When CuIn4 (space group Pm-3m, cubic) is calculated with PET-OMat-S (machine-learned potential), the shear modulus (Hill average) is 6.39 GPa, the Young's modulus (Hill average) is 18.11 GPa, the elastic constant C11 is 60.94 GPa, the elastic constant C12 is 23.85 GPa, the elastic constant C44 is 2.52 GPa and the Poisson's ratio (Hill average) is 0.417.
When Ga6ScAlO12 (space group R-3, rhombohedral) is calculated with PBEsol, the bulk modulus is 203 GPa.
We ran SCAN on AgCuZn2 (space group I-4m2, tetragonal) and found that its density of states within about 0.2 eV of the Fermi level is 0.224 states/eV per atom and its mean Fermi velocity is 12.64 10⁵ m/s.
We ran GW (G₀W₀@r2SCAN) on fluorite-type SrCl2 (space group Fm-3m) and found that its theoretical smallest direct gap is 8.255 eV. In experiments on SrCl2 (Fm-3m), the band gap is 7.5 eV.
We ran PBEsol on EuPo (space group Fm-3m) and found that its density of states within about 0.4 eV of the Fermi level is 2.896 states/eV per atom, its spin polarisation near the Fermi level is 97.78 % and its largest spin moment on one atom is 6.895 μB.
When RbAg3TeSe (space group P3m1, trigonal) is calculated with HSE06, the highest zone-centre vibration of the computed cell is 243.6 cm⁻¹.
We ran HSE06 on ordered Sr0.5Ca0.5Al2O4 (space group Pm, monoclinic) and found that its volume is 11 Å³/atom.
When Ir3Cu (space group P4/mmm, tetragonal) is calculated with PBEsol, the resistivity at 300 K is 6 μΩ cm.
We ran r2SCAN on AgBS2 (space group C2/m, monoclinic) and found that its density of states within about 0.2 eV of the Fermi level is 0.328 states/eV per atom.
We ran PBEsol on KLi2SeCl (space group I4mm) and found that its static dielectric constant is 9.
When TiV2 (space group Cmmm, orthorhombic) is calculated with HSE06, the bulk modulus is 166 GPa.
When Co2AlGe2 (space group P-3m1, trigonal) (constrained to the Co2AlSi2 lattice) is calculated with PBEsol, the resistivity at 300 K is 10 μΩ cm.